Computed values

Q: What does LDA give for CdZnS2 in P-4m2?
A: The computed E_gap is 1.54 eV.

Q: What does HSE06@PBE give for CsRbO₆Br₂ in R3m, #160?
A: The computed E_gap is 5.40 eV.

Task: estimate the r²SCAN result for TiNbC₂ (titanium niobium carbide) in R-3m, #166 (on the lattice of TiCrC2).
Answer: computed E_gap 0.00 eV

Q: What does AM05 give for ordered Ba₀.₃₇₅Sr₀.₆₂₅ in I4/mmm, #139 (remark: doubtful: it relaxed to a cell whose proportions differ from the given one's by over 8%)?
A: The computed E_gap is 0.00 eV.

As measured, LiInSe2 (Pna21) has a band gap of 2.86 eV.
Task: estimate the HSE06@PBE result for lithium indium diselenide in R-3m, #166.
Answer: computed E_gap 1.53 eV

In the lab, ZnO (adamantine, P63mc) at ambient pressure shows a band gap of 3.3 eV (300 K).
Task: estimate the GW (G₀W₀@PBE) result for wurtzite zinc oxide (at 7.5 GPa).
Answer: computed E_gap 1.93 eV

Task: estimate the GLLB-SC result for CdAs2O6 in P-31m (at 3 GPa).
Answer: computed E_gap 4.04 eV

Task: estimate the LDA (VWN) result for ScAuGe in F-43m (on the lattice of ScAuSn).
Answer: computed E_gap 0.00 eV

Task: estimate the GW (G₀W₀@PBE) result for AlBN₂ in P3m1, #156 (-1.5% uniaxial strain along [1-100]).
Answer: computed E_gap 5.47 eV

As measured, AgCl (Fm-3m) has a band gap of 3.28 eV.
Q: What does HSE06@PBE give for silver chloride in P6₃mc, #186?
A: The computed E_gap is 2.61 eV.

Task: estimate the SCAN result for 2H delafossite copper indium oxide.
Answer: computed E_gap 0.62 eV

Q: What does PBE+D3(BJ) give for ordered AlP₀.₅Sb₀.₅ in P3m1, #156 (-3% biaxial strain in the (0001) plane)?
A: The computed E_gap is 0.24 eV.

Task: estimate the HSE06@PBE result for BaAlSiH in P3m1, #156.
Answer: computed E_gap 1.16 eV

Experimentally, unstrained GeTe (R3m) has an optical gap of 0.5 eV.
Task: estimate the HSE06@PBE result for α-germanium telluride (-1.6% biaxial strain in the (0001) plane).
Answer: computed E_gap 0.62 eV

Measurements on unstrained PtGa2 (CaF2 type, Fm-3m) find a band gap of 0 eV (a metal, no gap).
Q: What does PBE give for fluorite-type PtGa₂ in Fm-3m, #225 (+1.12% shear strain between [110] and [001])?
A: The computed E_gap is 0.00 eV.

In the lab, AlN (F-43m) shows a band gap of 5.4 eV (zincblende, 298 K).
Q: What does rev-vdW-DF2 give for aluminum nitride in F-43m, #216?
A: The computed E_gap is 3.37 eV.